monoclinic LiBa<sub>2</sub>B<sub>5</sub>O<sub>10</sub> (P2<sub>1</sub>/m), at 300 K; r2SCAN meta-GGA; lattice thermal conductivity (a): 3.1 W/(m K); lattice thermal conductivity (b): 1.2 W/(m K); lattice thermal conductivity (c): 1.6 W/(m K)
tetragonal Ag<sub>3</sub>Zn<sub>2</sub>F<sub>7</sub> (I4/mmm); r2SCAN meta-GGA; strongest Raman line: 433 cm-1; strongest Raman line percent of area: 33; strongest Raman line efficiency: 4.5 ×10⁻⁹ per cm per sr; total Raman efficiency: 14 ×10⁻⁹ per cm per sr; mean electronic permittivity: 2.94
orthorhombic CaMg<sub>3</sub>O<sub>4</sub> (Cmmm), at 300 K; r2SCAN meta-GGA; lattice thermal conductivity: 14 W/(m K); isotopically pure lattice thermal conductivity: 15 W/(m K); lattice thermal conductivity in 100 nm grains: 10 W/(m K); lattice thermal diffusivity: 4.7 mm²/s; isochoric heat capacity: 3.08 MJ/(m³ K); heat capacity weighted anharmonic linewidth percent of frequency: 1.9
lautite (CuAsS) (Pnma); r2SCAN meta-GGA (remark: may be too low, without LO-TO splitting); highest phonon frequency: 370 cm-1